We ran r2SCAN meta-GGA on an As dangling bond (backed by two Ga and one In) with Se in place of the As near the interface of Al2O3 on In0.5Ga0.5As(110) (0.6 Å into the In0.5Ga0.5As from interface 1, the upper (110) face of In0.5Ga0.5As against Al2O3) (remark: one site in one model; shallow levels aren't counted) and found that its equilibrium defect charge state across the full band gap of In0.5Ga0.5As is 0.00 e.